DFT results

[r2SCAN] Zr₂CrAg (space group P4/mmm): DOS within ~0.2 eV of EF = 0.946 states/eV per atom, mean magnitude of the group velocity on the Fermi surface = 3.173 10⁵ m/s
[CAM-B3LYP] Ag₂ZnCl₄ (space group C2): calculated bandgap = 6.68 eV
[PET-OMat-S (machine-learned potential)] Li₃BrI₂ (space group Imm2): G_VRH = 5.77 GPa, Young's modulus (Voigt–Reuss–Hill average) = 15.45 GPa, Poisson's ratio νH in the Hill approximation = 0.340, speed of sound (longitudinal, polycrystalline) = 2.722 km/s, transverse elastic wave velocity in the polycrystal = 1.341 km/s, Debye temperature from elastic constants = 143.3 K
[PBEsol] corundum-type Mg4Ta2O9 (space group P-3c1), +3% biaxial strain in the (11-20) plane, other dimensions held: calculated direct gap Eg,dir = 4.202 eV
[PET-OMat-S (machine-learned potential)] MoWO₅ (space group Amm2): bulk elastic modulus = 175 GPa
[rev-vdW-DF2] sodium hydrogen selenide (space group C2/m): formation energy from the elements = -0.52 eV atom⁻¹ [lab value: NaHSe (II, R-3m): formation enthalpy -116.3 kJ/mol, or -0.4018 eV/atom]
[PET-OMat-S (machine-learned potential)] V₆NiP (space group Pm3̄): volume = 12.5 Å³/atom
[PBEsol] Mg₂CrN₃ (space group C2/c) (remark: without LO-TO splitting): top zone-centre optical mode = 780 1/cm